Task: estimate the r²SCAN+rVV10 result for monoclinic (P21/c) Hf0.5Zr0.5O2 with Ce on 6.25% of the cation sites (clamped to the polar phase's (111) plane at -1% biaxial strain, in its own lowest orientation, one quasi-random Hf15Zr15Ce2O64 cell) (remark: the monoclinic phase is strongly distorted).
Answer: mean q_B(Ce) 2.42 e, mean q_B(Hf) 2.73 e, mean q_B(Zr) 2.69 e and mean q_B(O) -1.35 e